SrMgAg5 (I-4m2) by PET-OMAD-S (machine-learned potential) → shear modulus (Hill average) 27.64 GPa, Young's modulus (Hill average) 72.90 GPa, elastic constant C11 106.2 GPa, elastic constant C12 57.46 GPa, elastic constant C13 38.89 GPa, elastic constant C33 120.3 GPa
HfMoSe2Te2 (P-6m2) by r2SCAN+rVV10 → lowest optical phonon at the zone centre (negative if imaginary) 18.79 cm⁻¹